SiH2Cl2* → SiH2Cl* + Cl* on I-precovered, Si-terminated TaSi2(10-12) (6.5 I/nm²), supercell area of 1.53 nm² | rev-vdW-DF2 (remark: the layer rearranges into a higher form than its reference, and a lower one may exist; the search may have missed a lower arrangement of the layer) | Cl-Si distance in the transition state (breaking bond): 2.28 Å | magnitude of the transition state's imaginary frequency (rigid slab): 68 cm-1 | net Bader charge on the adsorbate in the transition state: -0.31 e | zero-point correction to the forward barrier: -0.03 eV
Cl transfer to the surface (Si2Cl6* → SiCl2SiCl3* + Cl*) on the Si-terminated (112) slab of tetragonal MoSi2 with a preadsorbed F layer of 12.1 atoms nm⁻², supercell area of 1.24 nm² | rev-vdW-DF2 (remark: the surface itself rearranges; the layer rearranges into a higher form than its reference, and a lower one may exist; may include a further rebuilding of the surface) | Cl-Si distance in the transition state (breaking bond): 2.44 Å | magnitude of the transition state's imaginary frequency (rigid slab): 53 cm-1 | net Bader charge on the adsorbate in the transition state: -0.27 e | zero-point correction to the forward barrier: -0.01 eV